In experiments on FePd (CuAu (L1_0) type, ordered, P4/mmm), the ordered moment is 2.9 μB (for Fe, extrapolated to 0 K, neutron diffraction and magnetization). Within PBEsol, iron palladium [#141] is found to have a stiffness matrix element C12 of 190.1 GPa, a stiffness matrix element C13 of 156.1 GPa, a stiffness matrix element C33 of 256.6 GPa, a stiffness matrix element C44 of 93.84 GPa, a largest local magnetic moment (spin contribution) of 2.949 μ_B and a Hill-averaged Poisson ratio of 0.346. Within GFN1-xTB (tight binding), Ga5AlNP5 [#8] is found to have an average volume per atom of 20.8 A^3/atom.